{"compound": "omega-phase titanium", "system": "neutral single vacancy (V_Ti) (14-fold site), pure-element reservoirs, 36-atom supercell", "method": "PBEsol", "ΔE_f [eV]": 3.29}
{"compound": "Ba₂SbVO₆", "space_group": "P4/mmm", "system": "neutral Cu interstitial defect (Cuᵢ), pure-element reservoirs, 30-atom supercell", "method": "PBE", "remark": "doubtful", "ΔE_f [eV]": 4.28}
{"compound": "Sb6STe8", "space_group": "P-1", "system": "neutral Sb vacancy (next to 2 S and 4 Te), 30-atom cell, from the pure elements", "method": "r2SCAN+D3(BJ)", "remark": "doubtful: it includes the strain energy of another functional's geometry", "ΔE_f [eV]": 1.37}
{"compound": "Zr₂InC MAX phase", "system": "neutral C vacancy (V_C), pure-element reservoirs, 32-atom supercell", "method": "PBEsol", "ΔE_f [eV]": 3.23}
{"compound": "Li₂CdSiO₄", "space_group": "C2/m", "system": "neutral O vacancy (V_O) (5-fold site), -2.4% biaxial strain in the (001) plane of the ordered structure, 24-atom supercell, referenced to the pure elements", "method": "PBEsol", "ΔE_f [eV]": 5.28}
{"compound": "Ge₂SiC", "space_group": "P-4m2", "system": "neutral Ge vacancy (V_Ge), pure-element reservoirs, 32-atom supercell", "method": "PBE", "remark": "doubtful: it includes the strain energy of another functional's geometry", "ΔE_f [eV]": 1.38}
{"compound": "In₄TeSe₂S", "space_group": "P3m1", "system": "neutral Se on the Te site (Se_Te) (site 2 of 2), pure-element reservoirs, 48-atom supercell", "method": "PBE", "remark": "doubtful: it includes the strain energy of another functional's geometry", "ΔE_f [eV]": -0.65}
{"compound": "mercury(II) selenide", "space_group": "I-4m2", "system": "neutral Hg vacancy (V_Hg), biaxially strained by -0.75% in the (001) plane, supercell of 32 atoms, selenium-rich", "method": "PET-MAD-S 1.6 (machine-learned potential)", "ΔE_f [eV]": 1.25}
{"compound": "Al₃NPSb", "space_group": "Cm", "system": "neutral interstitial P (Pᵢ), pure-element reservoirs, 36-atom supercell", "method": "SCAN", "remark": "doubtful: it includes the strain energy of another functional's geometry", "ΔE_f [eV]": 1.21}
{"compound": "TaNbAl₆", "space_group": "Cmmm", "system": "neutral Ta on the Al site (Ta_Al) (site 2 of 3), pure-element reservoirs, 32-atom supercell", "method": "PET-MAD-S 1.6 (machine-learned potential)", "ΔE_f [eV]": 1.34}
{"compound": "Hf₂Zr₂CN₃", "space_group": "Imm2", "system": "neutral Hf vacancy (V_Hf) (next to 2 C and 4 N), pure-element reservoirs, 32-atom supercell", "method": "PET-MAD-S 1.6 (machine-learned potential)", "ΔE_f [eV]": 4.05}
{"compound": "TaW2MoSe8", "space_group": "Pmm2", "system": "neutral W interstitial, 24-atom cell, from the pure elements", "method": "r2SCAN+rVV10", "remark": "doubtful: the cells may differ in a second way, such as a distortion that only some of them made, so their differences needn't come from the stated change", "ΔE_f [eV]": 2.79}
{"compound": "calcite-type gallium orthoborate", "system": "neutral O vacancy (V_O), pure-element reservoirs, 40-atom supercell", "method": "PW91", "remark": "doubtful: it includes the strain energy of another functional's geometry", "ΔE_f [eV]": 5.73}
{"compound": "MgCd₂ZnO₄", "space_group": "Pm", "system": "neutral Zn on the Cd site (Zn_Cd) (site 1 of 2), pure-element reservoirs, 32-atom supercell", "method": "PET-OMAD-S (machine-learned potential)", "ΔE_f [eV]": -0.85}
{"compound": "HgZnS₂", "space_group": "Cm", "system": "neutral Hg on the Zn site (Hg_Zn) (site 1 of 3), pure-element reservoirs, 36-atom supercell", "method": "SevenNet-0 (machine-learned potential)", "ΔE_f [eV]": 1.36}
{"compound": "TlGaSSe", "system": "neutral S-on-Se antisite in a sheet, 36-atom cell, from the pure elements", "method": "PBE", "ΔE_f [eV]": -0.02}
{"compound": "Zn₂Hg₂S₃Se", "space_group": "Pmm2", "system": "neutral Se vacancy (V_Se), pure-element reservoirs, 32-atom supercell", "method": "PET-OMAD-S+D3(BJ) (machine-learned potential)", "ΔE_f [eV]": 1.67}
{"compound": "Zr₄S₂Se₃Te₃", "space_group": "P3m1", "system": "neutral Se vacancy (V_Se) (site 3 of 3), pure-element reservoirs, 48-atom supercell", "method": "rVV10", "ΔE_f [eV]": 2.28}
{"compound": "calcium carbodiimide", "space_group": "R-3m", "system": "neutral N on the C site (N_C), pure-element reservoirs, 32-atom supercell", "method": "SevenNet-l3i5 (machine-learned potential)", "ΔE_f [eV]": 1.67}
{"compound": "WMoCuAl₅", "space_group": "P4/mmm", "system": "neutral Cu vacancy (V_Cu), pure-element reservoirs, 32-atom supercell", "method": "PBE", "ΔE_f [eV]": 1.39}
{"compound": "Sn₂GeSi₉", "space_group": "P31m", "system": "neutral Si vacancy (V_Si) (next to 1 Ge, 1 Si and 2 Sn), pure-element reservoirs, 36-atom supercell", "method": "r2SCAN+rVV10", "remark": "doubtful", "ΔE_f [eV]": 1.74}
{"compound": "Be₂Zn₃S₄Se", "space_group": "R3m", "system": "neutral S vacancy (V_S) (site 4 of 4), pure-element reservoirs, 40-atom supercell", "method": "PBEsol", "ΔE_f [eV]": 3.66}
{"compound": "carbon", "space_group": "R-3m", "system": "neutral single vacancy (V_C) (site 2 of 2), pure-element reservoirs, 36-atom supercell", "method": "LDA", "remark": "doubtful: it includes the strain energy of another functional's geometry", "ΔE_f [eV]": 8.30}
{"compound": "thenardite (disodium sulfate)", "space_group": "Fddd", "system": "neutral interstitial Na (Naᵢ), pure-element reservoirs, 42-atom supercell", "method": "PBE", "remark": "doubtful: it includes the strain energy of another functional's geometry", "ΔE_f [eV]": 3.45}
{"compound": "TiMoN₂", "space_group": "P6₃/mmc", "system": "neutral Mo vacancy (V_Mo), pure-element reservoirs, 32-atom supercell", "method": "PBEsol", "ΔE_f [eV]": 3.20}
{"compound": "Mg₃Zn₄O₇", "space_group": "R3m", "system": "neutral O vacancy (V_O) (site 1 of 7), pure-element reservoirs, 42-atom supercell", "method": "SevenNet-0+D3(BJ) (machine-learned potential)", "ΔE_f [eV]": 4.99}
{"compound": "CsB₃C₅", "space_group": "Amm2", "system": "neutral B vacancy (V_B) (next to 2 B and 1 C), pure-element reservoirs, 36-atom supercell", "method": "LDA", "remark": "doubtful: it includes the strain energy of another functional's geometry", "ΔE_f [eV]": 2.54}
{"compound": "FePtPd₂Ni₄", "space_group": "P4mm", "system": "neutral Pd vacancy (V_Pd), pure-element reservoirs, 32-atom supercell", "method": "PBEsol", "ΔE_f [eV]": 1.47}
{"compound": "hafnium titanate", "space_group": "Pmc2₁", "system": "neutral interstitial O (Oᵢ), pure-element reservoirs, 24-atom supercell", "method": "LDA", "remark": "doubtful: it includes the strain energy of another functional's geometry", "ΔE_f [eV]": 0.22}
{"compound": "Tl₂Ga₂SeTe₃", "space_group": "Fmm2", "system": "neutral Te vacancy (V_Te) (site 2 of 2), pure-element reservoirs, 32-atom supercell", "method": "PBEsol", "ΔE_f [eV]": 1.88}
{"compound": "SnGe3S4", "space_group": "Pm", "system": "neutral S vacancy (site 1 of 4), 32-atom cell, from the pure elements", "method": "PET-OMAD-S (machine-learned potential)", "remark": "doubtful: it includes the strain energy of another functional's geometry", "ΔE_f [eV]": 2.16}
{"compound": "VTaC2", "space_group": "P4/mmm", "system": "neutral V vacancy, 32-atom cell, from the pure elements", "method": "PET-MAD-S 1.6 (machine-learned potential)", "ΔE_f [eV]": 3.80}